Computed values

InGa5P6 (indium gallium phosphide) [R3], neutral P vacancy defect (site 1 of 4), 24-atom supercell, referenced to the pure elements / PET-OMAD-S (machine-learned potential) / formation energy E_f 2.52 eV
In3Te4 (indium telluride) [R-3m], In-site W (site 1 of 2), 1 out of 12 / LDA / electronic DOS in a window of about ±0.4 eV centered on the Fermi energy 0.441 states/eV per atom
AsGeSe [C2/m], free-standing 2D crystal, 1 monolayer / HSE06+D3 / conduction band minimum below the vacuum level 3.83 eV
V2TaMoS8 [P-6m2], Sb substituting for S (site 4 of 4), 1 in 24 / PBEsol+DMFT / largest long-lived d-shell local moment in the paramagnetic state 0.585 μ_B / maximum instantaneous local moment of a d shell 1.857 μ_B
epsilon-InSe, Se-site Cl (site 1 of 2), 1 out of 16 / PET-OMat-S+D3(BJ) (machine-learned potential) / energy of substitution -0.27 eV
LaC8 [P6/mmm], (10-11) surface, 12.7 Å film / PBEsol / work function Φ 2.06 eV
Y2Se3 [C2/m], neutral Se vacancy (site 2 of 2), 30-atom cell, Se-rich / WC (remark: doubtful: it includes the strain energy of another functional's geometry) / formation energy E_f 4.46 eV
MgY2Rh4P3 (magnesium yttrium rhodium phosphide) [C222], Y-site Hf, 1 out of 6 / HISS / electronic DOS in a window of about ±0.4 eV centered on the Fermi energy 0.264 states/eV per atom
Ca-Rh-Ga compound CaRhGa3 [I4mm], (100) face, film thickness 8.4 Å / PBEsol / electronic DOS in a window of about ±0.2 eV centered on the Fermi energy 0.558 states/eV per atom
PdAu2Sn4 [C2/m], (010) surface, 6.3 Å film / HSE06 / calculated VBM–CBM gap 0.00 eV
As4Ga4InN [R3m], Ga-site Cd (site 1 of 4), 1 out of 16 / AM05 (remark: doubtful) / total spin moment per cell 0.000 μ_B / maximum local spin moment 0.000 μ_B
Co-Ag-Cu compound Co2AgCu [I4/mmm], Cu-site Pd, 1 out of 9 / PBEsol / energy of substitution -0.22 eV
ZnSiO3 [Ibam], Ga substituting for Si, 1 in 8 / LDA (remark: doubtful: it includes the strain energy of another functional's geometry) / energy of substitution 5.67 eV
F4FeMn3Se4 [P3m1] / rev-vdW-DF2 / electronic DOS in a window of about ±0.4 eV centered on the Fermi energy 0.647 states/eV per atom / spin polarization around the Fermi energy 7.08 % / maximum local spin moment 3.771 μ_B
Fr2Ni3S4 (francium nickel sulfide) [Fmmm], neutral Fr interstitial, 36-atom supercell, referenced to the pure elements / BEEF-vdW (remark: doubtful: it includes the strain energy of another functional's geometry) / formation energy E_f 1.99 eV
GaIn7P7Sb [Cm], neutral P vacancy defect (site 4 of 7), 32-atom supercell / LDA / calculated E_LUMO − E_HOMO 0.000 eV
Ag2CuSn [Pm] / r2SCAN / E_f 0.08 eV per atom
Ca4GePt4Si3 [R3] / r2SCAN / electronic DOS in a window of about ±0.4 eV centered on the Fermi energy 0.254 states/eV per atom / shear modulus (VRH average) 19.42 GPa / E_Hill 54.32 GPa / enthalpy of mixing ΔH_mix from the P213 end members CaPtSi and CaPtGe -2.758 meV per atom / isotropic Poisson ratio (VRH) 0.398 / longitudinal wave speed cL in a polycrystal 4.041 km/s
Na4SSe3Sr2 [Cm] / PBEsol / electron effective mass m* 0.23 m_0
FrCuCl3 (francium copper chloride) [C2/c] / LDA / calculated widest DOS gap near the Fermi level EF 2.991 eV / calculated E_LUMO − E_HOMO 0.215 eV
CaCl6CsSb [P312], (11-20) face, film thickness 14.0 Å / PBEsol+D3(BJ) / VBM depth below vacuum 6.69 eV
Ti-Nb compound TiNb5 [Cmmm] / PBEsol / lowest Γ-point phonon frequency excluding acoustic modes (imaginary reported as negative) 109.0 1/cm
Ag-Al compound AgAl [P4/mmm], (100) face, film thickness 4.3 Å / r2SCAN+SOC (remark: doubtful: it includes the strain energy of another functional's geometry) / surface energy σ 1.03 J/m^2
HgSe4SiTl2 [I-42m], neutral Hg vacancy defect, 32-atom supercell / PBEsol / calculated widest DOS gap near the Fermi level EF 0.720 eV / calculated E_LUMO − E_HOMO 0.000 eV
SrS3 (strontium sulfide) [Aea2] / HISS / calculated VBM–CBM gap 2.63 eV
Zr-Ir-Pd-Al compound Zr3Ir2PdAl3, thin (10-10)-oriented layer, slab thickness of about 12 Å, surface indexed in the ordered cell / optPBE-vdW / work function Φ 4.15 eV
In6NP5 [Pmm2], neutral P vacancy defect (site 3 of 3), 24-atom supercell, referenced to the pure elements / SCAN+rVV10 (remark: doubtful: it includes the strain energy of another functional's geometry) / formation energy E_f 2.53 eV
Gd2CuO4 (gadolinium copper oxide) [I4/mmm] / HSEsol / maximum local spin moment 6.851 μ_B
ordered Sn0.125Ge0.4375Si0.4375 [Pm], Sn-site As (next to 3 Ge and 1 Si), 1 out of 4 / rMS-RPBEl (remark: doubtful: it includes the strain energy of another functional's geometry) / energy of substitution 0.09 eV
Mg3Pt12Ge (magnesium platinum germanide) [P4/mmm], neutral C interstitial, 32-atom supercell / r2SCAN / electronic DOS in a window of about ±0.4 eV centered on the Fermi energy 0.542 states/eV per atom
KLiMgO2 (potassium lithium magnesium oxide) [C2/m], (100) face, film thickness 9.3 Å / HSE06 / calculated lowest direct bandgap 4.095 eV
Mn-Co-Ni compound MnCo4Ni4, thin (100)-oriented layer, about 11 Å thick, orientation given in the ordered crystal's axes, with platinum in place of the outermost nickel / vdW-DF2 / work function Φ 5.38 eV